Calculations on a polar o-phase (Pca21) ZrO$_{2}$ (101) film with 6 layers of metal ions and vacuum on both sides (polar axis c, bare) with HSE06 on r2SCAN+rVV10 geometries (remark: not checked against measurements) yield an energy of the uncleaved crystal above the bulk monoclinic phase (space group P21/c) of 62.7 meV per cation. Calculations on a polar o-phase (Pca21) HfO$_{2}$ (111) film with 5 layers of metal ions and vacuum on both sides (polar axis c, 1×2 cell, with 3 × (F⁻ added on the positive face and O replaced by F on the negative face) per 90 Å² cell) with PBEsol on r2SCAN+rVV10 geometries (remark: not checked against measurements) yield an energy of the uncleaved crystal above the bulk monoclinic phase (space group P21/c) of 60.0 meV per cation and an E$_{vac}$ at the face with positive polarisation charge referenced to E$_{vac}$ at the face with negative polarisation charge of 0.64 eV. Calculations on a T-phase (P42/nmc) Hf$_{0.5}$Zr$_{0.5}$O$_{2}$ (110) film with 6 layers of metal ions and vacuum on both sides (indexed on a 3.6 × 3.6 × 5.2 Å cell, Hf and Zr in alternate planes, with 2 × (O added as a peroxide) on each face per 26 Å² cell) with r2SCAN on r2SCAN+rVV10 geometries (remark: not checked against measurements) yield an energy of the uncleaved crystal above the bulk monoclinic phase (space group P21/c) of 114.1 meV per cation.